First-principles data

Formula & Case & Theory & Remark & Result \\
\hline
a-Ta2O5 with a surface OH coverage of 4.7 per nm² & tricarbonyl(trimethylenemethane)ruthenium adsorbed on a full inhibitor layer of aniline (bound by aniline + OH* → C6H6N* + H2O; 3.9 per nm²), A = 1.27 nm², P = 10 Pa & transition-state theory on r²SCAN+rVV10 & not checked against measurements; one patch of a glass that a learned potential made; the slab has a lower form; with estimated vibrations & log10 θeq of the intact molecule at 250 °C, neglecting reactions -9.0 \\
amorphous SiO2 with 4.1 OH per nm² & MoCl5 adsorbed on a full inhibitor layer of phenylphosphonic acid (bound by PhPO3H2 + OH* → PC6H6O3* + H2O; 3.4 per nm²), 1.45 nm² cell, gas at 10 Pa & transition-state theory on r²SCAN+rVV10 & not checked against measurements; one patch of a glass that a learned potential made; the slab has a lower form; with estimated vibrations & log10 θeq of the intact molecule at 400 °C, neglecting reactions -8.9 \\
a-HfO2 with a surface OH coverage of 6.7 per nm² & tetrakis(ethylmethylamido)hafnium adsorbed on a full inhibitor layer of aniline (bound by aniline + OH* → C6H6N* + H2O; 4.2 per nm²), A = 1.19 nm², P = 10 Pa & transition-state theory on r²SCAN+rVV10 & not checked against measurements; crowded by its periodic images; one patch of a glass that a learned potential made; with estimated vibrations & log10 θeq of the intact molecule at 250 °C, neglecting reactions -9.5 \\
clean Co(0001) surface & HfCl4 adsorbed on a full inhibitor layer of acetylacetone (enol) (bound by Hacac → C5H7O2* + ½ H2; 2.7 per nm²), less one molecule per cell,, A = 1.47 nm², P = 10 Pa & transition-state theory on optB88-vdW//r²SCAN+rVV10 & not checked against measurements; with estimated vibrations & log10 θeq of the intact molecule at 250 °C, neglecting reactions 0.0 \\
amorphous Si3N4 with 4.3 NH2 and 4.3 NH per nm² & MoCl5 adsorbed on a full inhibitor layer of HCOOH (bound by HCOOH + NH2* → CHO2* + NH3; 4.3 per nm²), less one molecule per cell,, 1.16 nm² cell, gas at 10 Pa & transition-state theory on rev-vdW-DF2//r²SCAN+rVV10 & not checked against measurements; one patch of a glass that a learned potential made; the slab has a lower form; with estimated vibrations & log10 θeq of the intact molecule at 400 °C, neglecting reactions -5.1 \\
clean W(110) surface & NH3 adsorbed on a full inhibitor layer of (dimethylamino)trimethylsilane (bound by SiMe3(NMe2) → SiC5H14N* + ½ H2; 2.0 per nm²), A = 1.48 nm², P = 10 Pa & transition-state theory on optB88-vdW//r²SCAN+rVV10 & r2SCAN+rVV10 missed its lab check on layers' densities and losses; includes a rearrangement of the surface & log10 θeq of the intact molecule at 250 °C, neglecting reactions -8.9 \\
a-TiO2 with a surface OH coverage of 4.1 per nm² & MoO2Cl2 adsorbed on a full inhibitor layer of butanethiol (bound by BuSH + OH* → C4H9S* + H2O; 2.7 per nm²), A = 1.46 nm², P = 10 Pa & transition-state theory on r²SCAN+rVV10 & not checked against measurements; one patch of a glass that a learned potential made; with estimated vibrations & log10 θeq of the intact molecule at 400 °C, neglecting reactions -4.0 \\
amorphous Al2O3 with 7.2 OH per nm² & Mo(CO)6 adsorbed on a full inhibitor layer of bis(dimethylamino)dimethylsilane (bound by SiMe2(NMe2)2 + H* → SiC4H12N* + C2H7N; 1.8 per nm²), less one molecule per cell,, 1.11 nm² cell, gas at 10 Pa & transition-state theory on HSE06-D3(BJ)//r²SCAN+rVV10 & not checked against measurements; one patch of a glass that a learned potential made; the slab has a lower form; with estimated vibrations & log10 θeq of the intact molecule at 250 °C, neglecting reactions -5.0 \\
clean Ru(0001) surface & H2 adsorbed on a full inhibitor layer of trimethoxy(propyl)silane (bound by Si(nPr)(OMe)3 → SiC6H15O3* + ½ H2; 1.9 per nm²), A = 1.57 nm², P = 10 Pa & transition-state theory on rev-vdW-DF2//r²SCAN+rVV10 & r2SCAN+rVV10 missed its lab check on layers' densities and losses; the adsorbed molecule has a nearly broken bond; the reference surface relaxed to a lower form & log10 θeq of the intact molecule at 250 °C, neglecting reactions -8.2 \\
clean Mo(110) surface & HfCl4 adsorbed on a full inhibitor layer of pyridine (bound by pyridine → C5H4N* + ½ H2; 4.6 per nm²), less one molecule per cell,, A = 1.54 nm², P = 10 Pa & transition-state theory on r²SCAN+rVV10 & not checked against measurements; the inhibitors move aside, over an unknown barrier; with estimated vibrations & log10 θeq of the intact molecule at 250 °C, neglecting reactions -0.2 \\
hydroxylated monoclinic ZrO2(-111) with 4.5 bridging OH nm⁻² & tetrakis(dimethylamido)hafnium adsorbed on a full inhibitor layer of butylphosphonic acid (bound by BuPO3H2 + OH* → PC4H10O3* + H2O; 4.5 per nm²), less one molecule per cell,, A = 1.33 nm², P = 10 Pa & transition-state theory on ωB97M-V//r²SCAN+rVV10 & not checked against measurements; the reference layer relaxed to a lower form; with estimated vibrations & log10 θeq of the intact molecule at 250 °C, neglecting reactions -7.3 \\
clean TiN(100) & (2,4-dimethylpentadienyl)(ethylcyclopentadienyl)ruthenium adsorbed on a full inhibitor layer of bis(dimethylamino)dimethylsilane (bound by SiMe2(NMe2)2 → SiC4H12N* + C2H6N*; 1.1 per nm²), less one molecule per cell,, A = 1.78 nm², P = 10 Pa & transition-state theory on rev-vdW-DF2//r²SCAN+rVV10 & not checked against measurements; its electronic state is in doubt; with estimated vibrations & log10 θeq of the intact molecule at 250 °C, neglecting reactions -6.3 \\
clean Cu(111) surface & HfCl4 adsorbed on a full inhibitor layer of hexanethiol (bound by HexSH → C6H13S* + ½ H2; 6.1 per nm²), less one molecule per cell,, A = 1.48 nm², P = 10 Pa & transition-state theory on rev-vdW-DF2//r²SCAN+rVV10 & not checked against measurements; with estimated vibrations & log10 θeq of the intact molecule at 250 °C, neglecting reactions -9.3 \\
OH-covered Cu2O(100) (5.6 bridging OH per nm²), a model for native Cu oxide & HfCl4 adsorbed on a full inhibitor layer of acetic acid (bound by AcOH + OH* → C2H3O2* + H2O; 5.6 per nm²), A = 1.43 nm², P = 10 Pa & transition-state theory on rev-vdW-DF2//r²SCAN+rVV10 & not checked against measurements; with estimated vibrations & log10 θeq of the intact molecule at 250 °C, neglecting reactions -0.3 \\
H/Ge(100)-(2×1) at one H per dimer atom & methylsilane adsorbed, A = 1.28 nm², P = 10 Pa & transition-state theory on HSE06-D3(BJ)//r²SCAN+rVV10 & not checked against measurements & log10 θeq of the intact molecule at 250 °C, neglecting reactions -7.9 \\
a-Si2N2O with mixed termination (1.7 NH2 + 3.4 OH + 3.4 NH per nm²) & (cyclopentadienyl)tris(dimethylamido)hafnium adsorbed, A = 1.18 nm², P = 10 Pa & transition-state theory on optB88-vdW//r²SCAN+rVV10 & not checked against measurements; one patch of a glass that a learned potential made; the slab has a lower form & log10 θeq of the intact molecule at 250 °C, neglecting reactions -5.3 \\